Calculated properties

When C on O's site next to Sr on Hf's site in HfZrO4 in Pc (polar orthorhombic phase, Hf and Zr in alternate (001) planes, charge +1, spin 1/2, on the O site with 2 Hf and 2 Zr at a mean 2.19 Å, about C1 symmetry, nucleus: Zr with 6 O at 2.03 to 2.31 Å and 1 C at 2.28 Å, 2.28 Å from the atom with the most spin) is calculated with HSE06 (remark: this charge is never the stable one; the isotropic part lacks core polarization), the ⁹¹Zr anisotropic hyperfine coupling constant b (A∥ = a + 2b) is -12.3 MHz.
We ran DD-PBE0 on HSE06 geometries on the niobium–fluorine complex (Nb_Zr–F_i) in monoclinic ZrO2 (charge +1, spin 1/2, about C1 symmetry, nucleus: Zr with 7 O at 2.07 to 2.26 Å, 2.2 Å from the atom with the most spin) (remark: a lower, rearranged state exists; the isotropic part lacks core polarization) and found that its ⁹¹Zr anisotropic hyperfine coupling constant b (A∥ = a + 2b) is 0.54 MHz.